AlMe2Cl adsorbed on α-cristobalite SiO2(101) with 2.4 OSiMe3 and 2.4 OH per nm², non-dissociative adsorption, θ = 0.61 nm⁻² | rev-vdW-DF2//r²SCAN+rVV10 (remark: not checked against measurements; distant slab atoms move, so it may depend on the cell's size; one of several forms of this termination; counts from the monomer, though the vapour can be largely dimers) | binding energy to the surface (negative if bound): -0.99 eV